Simulation summary

Formula & System & Theory & Remark & Result \\
\hline
non-crystalline InGaZnO$_{4}$ & O atom (neighbours Zn at 1.91 Å (which has 4 O), In at 2.09 Å (5 O), In at 2.18 Å (6 O), In at 2.27 Å (6 O)), defect-free, quenched sample 4 & r²SCAN & not checked against measurements; a learned potential made the glass & O 1s binding energy shift without final-state effects, relative to the O average in the defect-free film 0.27 eV \\
amorphous In-Zn oxide (In:Zn = 1:1) & O atom (bonded to 2 In and 2 Zn; 2.93 Å from the defect) at interstitial H (charge +1; as a hydroxyl; nearest metals Zn at 2.2 Å, Zn at 2.4 Å, Zn at 2.5 Å, In at 2.6 Å and In at 2.7 Å) & r²SCAN & not checked against measurements; a learned potential made the glass; includes a lasting rearrangement of the glass; without the cell's charged background, about 0.2 eV higher per unit of positive charge; with the core hole its sign may differ & O 1s binding energy shift without final-state effects, relative to the O average in the defect-free film 0.13 eV; change in the atom's initial-state O 1s binding energy on introducing the defect -0.04 eV \\